a CH2CH surface species on ScSi(010) with Sc and Si in the topmost layer (axis lengths c < a < b) was studied in rev-vdW-DF2, where its shortest C-Sc distance (adsorbate C, surface Sc) equals 2.32 Å, its longest C-H bond length in the adsorbate equals 1.11 Å and its d(C–C) in the adsorbate equals 1.36 Å.